Simulation summary

crystal	symmetry	case	method	remark	isotropic HFCC of ²⁹Si [MHz]	anisotropic ²⁹Si hyperfine constant b (A∥ = a + 2b) [MHz]
4H-SiC	P63mc	Sc on Si's site, 4H polytype, charge 0, spin 1/2, on the quasi-cubic site of Si, about Cs symmetry, nucleus: Si with 4 C at 1.86 to 1.89 Å, 4.5 Å from the atom with the most spin, mean of 2 alike	DD-PBE0 on HSE06 geometries	rough, as it's sensitive to the k-mesh; the isotropic part lacks core polarization	1.89	-2.47